{"compound": "CaMgCu4Si2Se6Te2", "space_group": "Cm", "method": "HSE", "mean distance from Mg to its 4 nearest neighbours [Å]": 2.705, "mean distance from Ca to its 4 nearest neighbours [Å]": 2.887}
{"compound": "Mg4ZnSSe4", "space_group": "P1", "method": "GGA-PBEsol", "mean distance from Mg to its 4 nearest neighbours [Å]": 2.545}
{"compound": "MgZnGaPN4", "space_group": "Pc, no. 7", "method": "HSE", "mean distance from Mg to its 4 nearest neighbours [Å]": 2.055, "mean distance from Zn to its 4 nearest neighbours [Å]": 2.031}
{"compound": "MgBe3C4N8", "space_group": "I222, no. 23", "method": "GGA-PBEsol", "mean distance from Mg to its 4 nearest neighbours [Å]": 2.085}
{"compound": "MgCdZn4S6", "space_group": "Cm, no. 8", "method": "GGA-PBEsol", "mean distance from Mg to its 4 nearest neighbours [Å]": 2.448, "mean distance from Cd to its 4 nearest neighbours [Å]": 2.520}
{"compound": "Mg2AgInS4", "space_group": "Cm, no. 8", "method": "r²SCAN", "mean distance from Mg to its 4 nearest neighbours [Å]": 2.457}
{"compound": "CdMg2HgS3Se", "space_group": "Amm2", "method": "r²SCAN", "mean distance from Mg to its 4 nearest neighbours [Å]": 2.480}
{"compound": "ordered Mg0.75Zn0.25S0.75Te0.25", "space_group": "Pm, no. 6", "method": "GGA-PBEsol", "mean distance from Mg to its 4 nearest neighbours [Å]": 2.516}